compound & system & theory & remark & segregation energy at the most stable site, relative to the most stable site in bulk Cu (negative = bound) [eV] \\
\hline
Si at the Σ9 (221)[1-10] symmetric tilt grain boundary in fcc Cu & 1.3 solute atoms per nm² & r2SCAN & this method missed its lab check & -0.22 \\